Computed values

crystal  system  theory  remark  minimum Zn–S bond length [Å]  max. Zn-S bond distance [Å]  bond length between surface Zn and adsorbate Cl [Å]
zinc-blende ZnS(110) at 1 ML H2S (one per top Zn), a third of it split into SH and H  surface Zn atom (bonded to 3 S, and to Cl of the adsorbate; 2.1 Å below the adsorbate-free surface's top heavy atom) beside reacted HfCl4 (turned into Cl4H2HfS (with H2S from the slab, on S and Zn)), coverage 0.82 per nm²  r2SCAN+rVV10  the surface is metastable, as it has a lower form; other products may be lower  2.28  2.33  2.44